Calculated properties

formula & symmetry & case & method & result \\
\hline
TaTiPd2Si4 & Pm & at 5 GPa & GGA-PBEsol & electronic DOS in a window of about ±0.2 eV centered on the Fermi energy 0.393 states/eV per atom \\
cubic FeZrCa2O6 & Fm-3m & lattice parameters set to Sr2ZrFeO6 values & GGA-PBE & electronic DOS in a window of about ±0.2 eV centered on the Fermi energy 0.370 states/eV per atom; spin polarization around the Fermi energy -100 %; maximum local spin moment 1.692 μ_B \\